| Formula | Space group | Case | Functional | Remark | Result |
|---|---|---|---|---|---|
| Mg2Sc6C | Fm-3m | - | AM05 | - | electronic density of states near the Fermi level (within about 0.4 eV) 1.159 states/eV per atom |
| Mg14CuAl | P-6m2 | neutral Al interstitial, 48-atom cell | hybrid DFT (HSE06) | - | electronic density of states near the Fermi level (within about 0.4 eV) 0.325 states/eV per atom |
| CoCu3Ni | Cm | - | DFT (r2SCAN) | doubtful: the cell and its end members may not have kept one structure | mixing enthalpy with respect to I4/m Co4Ni and I4/m Cu4Ni 82.29 meV/atom |
| Mg2RuH6 | Fm-3m | (111) surface, 7.6 Å film | SCAN | doubtful: it includes the strain energy of another functional's geometry | γ_surf 0.55 J/m² |
| CoNiAs | F-43m | Pd replacing Co, on 1 of 8 sublattice sites | rev-vdW-DF2 | - | electronic density of states near the Fermi level (within about 0.4 eV) 0.749 states/eV per atom |
| Ta12MoW5 | P-1 | distant dopant pair | OFR2 | - | electronic density of states near the Fermi level (within about 0.4 eV) 0.956 states/eV per atom |
| Mn2FeNi | I-4m2 | - | SOGGA | doubtful | electronic density of states near the Fermi level (within about 0.2 eV) 0.860 states/eV per atom; Fermi velocity averaged over the Fermi surface 2.864 10⁵ m/s; spin polarisation of the electronic states near the Fermi level 2.72 %; largest atomic spin magnetic moment 2.080 μ_B |
| Hf4AuZnC2 (11-20) surface | P-6m2 | film thickness 4.9 Å | DFT (PBEsol) | - | theoretical band gap 0.00 eV |
| ordered Mg0.25Hg0.5Zn0.25Te | Cm | - | DFT (PBEsol) | - | volume 32.6 Å3/atom |
| Ba4AlInSn2As2 | Pm | - | GAM | - | formation energy from the elements -0.34 eV per atom |
| Ba3Au2Zn2As4 | P-3m1 | - | hybrid DFT (HSE06) | - | theoretical HOMO-LUMO gap 0.072 eV |
| IrIn8O8 | I4/mmm | Cd replacing In (site 2 of 2), on 1 of 16 sublattice sites | DFT (r2SCAN) | - | substitutional energy 1.61 eV |
| SbP5 (0 0 1) surface | P2_1/m | film thickness 5.4 Å | SevenNet-l3i5 (machine-learned potential) | - | γ_surf 0.19 J/m² |
| Fe5Co3Ni2 | C2/m | - | MACE-MPA-0 (machine-learned potential) | - | volume 11.7 Å3/atom |
| Rb2PdN2O4Cl2 (1 0 0) surface | Cmce | film thickness 7.6 Å | DFT (PBEsol) | - | γ_surf 0.12 J/m² |
| ordered ZrSe0.5S0.5 | Pc | - | DFT (PBEsol) | - | incompressibility 143 GPa |
| Ti4Si2CN | P-3m1 | Ga replacing Si, on 1 of 8 sublattice sites | DFT (r2SCAN) | - | unit cell dimension a 3.014 angstrom; unit-cell edge length c 12.85 angstrom; average bond length at the dopant site (12 nearest neighbors) 2.863 angstrom; volume change per atom 0.671 % |
| Fe5Pt4Pd | P4/mmm | - | DFT (r2SCAN) | - | magnetic moment per atom 1.78 μ_B/atom |
| delafossite CuInO2 | - | Se replacing In, on 1 of 7 sublattice sites | hybrid DFT (HSE06) | - | theoretical max. energy gap near EF 1.907 eV; theoretical HOMO-LUMO gap 0.000 eV |
| Ge5Si | C2 | Ga replacing Ge (site 4 of 6), on 1 of 40 sublattice sites | hybrid DFT (HSE06) | - | theoretical max. energy gap near EF 1.008 eV; theoretical HOMO-LUMO gap 0.000 eV |
| Ni7Si3 | C2/m | - | PET-OMat-S (machine-learned potential) | without LO-TO splitting | maximum zone-center phonon frequency (no LO-TO splitting) 382 cm⁻¹ |
| HfZr3N4 | P4/mmm | (110) surface, 11.4 Å film | DFT (r2SCAN) | - | mean nearest-neighbor separation 2.226 angstrom; separation of the film's two opposite outermost atomic planes 9.380 angstrom; shortest interatomic distance 2.139 angstrom |
| ordered Cd0.25Hg0.75Te | I-42m | - | MS1 | - | theoretical HOMO-LUMO gap 0.000 eV |
| Zr4NbN5 | R-3m | neutral Zr vacancy (site 1 of 2), 30-atom cell | HSE12 | - | electronic density of states near the Fermi level (within about 0.4 eV) 0.246 states/eV per atom |
| V2O5 | P-1 | Y substituting for V (5-fold site), 1 in 8 | rVV10 | - | unit cell dimension a 4.206 angstrom; lattice parameter b 6.654 angstrom; unit-cell edge length c 6.873 angstrom; average bond length at the dopant site (5 nearest neighbors) 2.239 angstrom; volume change per atom 1.395 % |
| Cs2Sr4BiSbO10 | C2/m | - | WC | - | formation energy from the elements -2.18 eV per atom |
| Ti2TaRu4Al | P4/mmm | Pd replacing Ru, on 1 of 16 sublattice sites | hybrid DFT (HSE06) | - | electronic density of states near the Fermi level (within about 0.4 eV) 0.208 states/eV per atom |
| Zr2PdS4 | I41/amd | - | MS0 | - | theoretical HOMO-LUMO gap 0.000 eV |
| Ti2FeAl3 | P6_3/mmc | - | PBEsol+DMFT | - | largest persistent d-electron local moment in the paramagnet 0.695 μ_B; largest equal-time local magnetic moment of any d shell 1.891 μ_B |
| ZnInGeAs3 | Cm | Cu substituting for Zn, 1 in 6 | r²SCAN+SOC | doubtful: it includes the strain energy of another functional's geometry | substitutional energy 0.97 eV |
| CaWO4 | C2/c | Mg replacing Ca, on 1 of 4 sublattice sites | r²SCAN+D3(BJ)-ATM | - | substitutional energy 2.30 eV |
| Ba2CdZnO2S2 | P3m1 | - | DFT (r2SCAN) | - | formation energy from the elements -1.95 eV per atom |